DFT (PBE) run on (10-10) hexagonal intermetallic InSn surface (P63/mmc, #194), 12.0 Å thick layer finished: density of states within about 0.2 eV of the Fermi level = 0.575 states/eV per atom
DFT (PBE) run on trigonal zinc nickel telluride (ZnNiTe2) (P-3m1, #164), (10-10) face, 3.7 Å thick layer finished: density of states within about 0.2 eV of the Fermi level = 0.468 states/eV per atom
PBE+D4 run on Ga2NP (R3m) finished: density of states within about 0.2 eV of the Fermi level = 0.076 states/eV per atom
DFT (PBE) run on monoclinic tantalum tin selenide (TaSnSe4) (P2/m, #10), 2D form, 2L finished: density of states within about 0.2 eV of the Fermi level = 0.394 states/eV per atom
DFT (PBE) run on WAlAs (I4mm), (110) surface, 11.6 Å film finished: density of states within about 0.2 eV of the Fermi level = 0.573 states/eV per atom
rev-vdW-DF2 run on intermetallic PdAl2, film with its surfaces parallel to the (111) planes, ≈14 Å thick, Al → Sc substitution at the outermost Al sites (remark: doubtful) finished: density of states within about 0.2 eV of the Fermi level = 0.724 states/eV per atom
DFT (PBE) run on orthorhombic titanium iridium silicide (TiIrSi2) (Pmn21, #31) finished: density of states within about 0.2 eV of the Fermi level = 0.535 states/eV per atom
DFT (PBE) run on intermetallic Fe3Co2, film with its surfaces parallel to the (0001) planes, ~8 Å thick ({111} of the parent cubic lattice), outermost Co replaced by Mn finished: density of states within about 0.2 eV of the Fermi level = 1.104 states/eV per atom, spin polarisation near the Fermi level = -58.82 %, largest spin moment on one atom = 3.749 μB
DFT (PBEsol) run on MnP-type PdSi (Pnma), (100) surface, 5.5 Å film (remark: doubtful) finished: density of states within about 0.2 eV of the Fermi level = 0.431 states/eV per atom
DFT (PBEsol) run on orthorhombic cobalt palladium arsenide (CoPdAs) (Pnma, #62), (100) face, 13.0 Å thick layer finished: density of states within about 0.2 eV of the Fermi level = 0.646 states/eV per atom
DFT (PBEsol) run on yttrium antimonide (YSb), film with its surfaces parallel to the (001) planes, with a thickness of about 9 Å finished: density of states within about 0.2 eV of the Fermi level = 0.133 states/eV per atom
DFT (PBE) run on SrCu2Ge2 (I4/mmm), (100) surface, 8.4 Å film (remark: doubtful) finished: density of states within about 0.2 eV of the Fermi level = 0.418 states/eV per atom
DFT (PBE) run on (001) rock-salt InN surface, 7.0 Å thick layer (remark: doubtful) finished: density of states within about 0.2 eV of the Fermi level = 0.111 states/eV per atom
DFT (PBE) run on tetragonal copper tin phosphide (CuSnP2) (I-42d, #122), (110) face, 7.9 Å thick layer finished: density of states within about 0.2 eV of the Fermi level = 0.474 states/eV per atom
r2SCAN meta-GGA run on (110) tetragonal intermetallic CoCuAl surface (I4mm, #107), 4.0 Å thick layer finished: density of states within about 0.2 eV of the Fermi level = 0.672 states/eV per atom, spin polarisation near the Fermi level = -29.60 %, largest spin moment on one atom = 1.583 μB
DFT (PBE) run on (100) tetragonal rutile VO2 surface, 9.2 Å thick layer finished: density of states within about 0.2 eV of the Fermi level = 0.409 states/eV per atom, spin polarisation near the Fermi level = 97.98 %, largest spin moment on one atom = 1.002 μB
DFT (PBEsol) run on (100) orthorhombic intermetallic NiCuAl surface (Imm2, #44), 9.7 Å thick layer finished: density of states within about 0.2 eV of the Fermi level = 0.506 states/eV per atom
DFT (PBEsol) run on orthorhombic titanium niobium silicide (TiNbSi4) (Amm2, #38), (010) face, 3.5 Å thick layer finished: density of states within about 0.2 eV of the Fermi level = 0.966 states/eV per atom
DFT (PBE) run on intermetallic Ru2Al3, film with its surfaces parallel to the (001) planes, ≈7 Å thick, Al → Ge substitution at the outermost Al sites (remark: doubtful) finished: density of states within about 0.2 eV of the Fermi level = 0.530 states/eV per atom
DFT-LDA run on titanium silicide (TiSi2), film with its surfaces parallel to the (001) planes, ≈11 Å thick, Ti → Hf substitution at the outermost Ti sites finished: density of states within about 0.2 eV of the Fermi level = 0.466 states/eV per atom
DFT-LDA run on iridium silicide (IrSi2), film with its surfaces parallel to the (111) planes, ≈10 Å thick, Si → Al substitution at the outermost Si sites finished: density of states within about 0.2 eV of the Fermi level = 0.434 states/eV per atom
DFT (PBE) run on intermetallic Pd2Au3, film with its surfaces parallel to the (100) planes, ~8 Å thick ({211} of the parent cubic lattice), outermost Pd replaced by Pt (remark: doubtful) finished: density of states within about 0.2 eV of the Fermi level = 0.711 states/eV per atom
DFT (PBE) run on (001) B1 LaTe surface, 6.4 Å thick layer finished: density of states within about 0.2 eV of the Fermi level = 0.539 states/eV per atom
DFT-LDA run on (0001) Bi-I surface, 15.5 Å thick layer finished: density of states within about 0.2 eV of the Fermi level = 0.133 states/eV per atom
WC run on rock-salt ZrN (Fm-3m, #225) finished: density of states within about 0.2 eV of the Fermi level = 0.335 states/eV per atom, mean Fermi velocity = 10.16 10⁵ m/s
DFT (PBEsol) run on TaIrSi2 (Pmn21), (100) surface, 6.2 Å film finished: density of states within about 0.2 eV of the Fermi level = 0.643 states/eV per atom
DFT (PBEsol) run on intermetallic AgCuSn, film with its surfaces parallel to the (001) planes, ≈13 Å thick, Sn → Pd substitution at the outermost Sn sites (remark: doubtful) finished: density of states within about 0.2 eV of the Fermi level = 0.277 states/eV per atom
DFT (PBE) run on hexagonal intermetallic Ag3Cd (P63/mmc, #194) finished: density of states within about 0.2 eV of the Fermi level = 0.224 states/eV per atom
r2SCAN meta-GGA run on (100) orthorhombic Ni2Si surface, 5.0 Å thick layer finished: density of states within about 0.2 eV of the Fermi level = 0.699 states/eV per atom
DFT (PBE) run on monoclinic Mn2SiGe (P21, #4) finished: density of states within about 0.2 eV of the Fermi level = 0.661 states/eV per atom, spin polarisation near the Fermi level = -47.21 %, largest spin moment on one atom = 1.112 μB
DFT-LDA run on (11-20) trigonal CSi2 surface (P3m1, #156), 8.0 Å thick layer finished: density of states within about 0.2 eV of the Fermi level = 0.199 states/eV per atom
r2SCAN meta-GGA run on tetragonal strontium copper antimonide (SrCu2Sb2) (P4/nmm, #129) finished: density of states within about 0.2 eV of the Fermi level = 0.296 states/eV per atom